With rev-vdW-DF2, we obtain for interstitial B just below the surface of Mo/Si-terminated tetragonal MoSi2(110) (1.9 B atoms/nm², most stable site up to 2.15 Å deep) (remark: metastable, as a structure with a displaced host atom lies lower) a maximum host-atom displacement Δr_max of 0.56 Å and an energy cost of distorting the host lattice of 1.47 eV.
With rev-vdW-DF2, we obtain for N at a subsurface interstitial site of the Si/Ti-terminated TiSi(210) surface (axes b < c < a, the most weakly bound atom of an adsorbed layer of 5.1 N atoms/nm² (5 per cell), with the others left on the surface, most stable site up to 2.15 Å deep) a maximum host displacement Δr_max due to all N atoms in the cell of 0.43 Å and an energy needed to deform the host lattice to accommodate all N atoms in the cell of 2.05 eV.